DFT results

According to r2SCAN, MnSrN2 (#14) has a mean atoms-in-molecules (AIM) charge on Sr of 1.52 e, a mean atoms-in-molecules (AIM) charge on Mn of 1.39 e and a mean atoms-in-molecules (AIM) charge on N of -1.45 e.
According to HSE06, NaCu2NbS4 (Ama2) has a computed band-gap energy of 2.69 eV.
At the r2SCAN level, AgCu2Y3 (#123) shows a volume per atom of 21.8 Å³/atom.
At the r2SCAN level, SnCuAc2O6 (#12) shows an electron mass parallel to the b-axis of 4.7 m0 and an electron effective mass along c of 6.0 m0.
At the r2SCAN+rVV10 level, C12H14ClN3 (P-1) shows a C 2p orbital occupancy per atom of 2.8, a C 2p-band center vs. VBM (occupied states) of -5.91 eV, a H 1s orbital occupancy per atom of 0.7, a H 1s-band center vs. VBM (occupied states) of -6.35 eV, a N 2p orbital occupancy per atom of 3.2 and a N 2p-band center vs. VBM (occupied states) of -4.85 eV.
According to r2SCAN, Al2Pd3Ca (#191) has a volume-normalised absorption cross-section of a small spherical particle in water over 400–700 nm of 27 μm²/μm³ and a volume-normalised absorption cross-section of a small spherical particle in water over 700–1350 nm of 3.6 μm²/μm³.
At the r2SCAN level, GaCu2 (#62) shows an unscreened Drude plasma energy of 8.43 eV, a lowest unscreened intraband plasma energy over electric-field directions of 8.26 eV, an energy of the lowest-lying plasmon of 16.10 eV, a plasmonic quality factor −ε_1/ε_2 at 633 nm of 0.99, a solar-weighted absorptance of an optically thick sample of 23 % and a luminous transmittance T_lum for a 10 nm thin film of 28 %.
According to r2SCAN+rVV10, ThIn3I7 (#8) has a convex hull distance ΔE_hull of 55 meV per atom, a cohesive energy (E_coh) of 3.09 eV atom⁻¹, a crystal density of 5.20 g/cm³ and a ΔH_f (incl. SOC) of -0.850 eV atom⁻¹.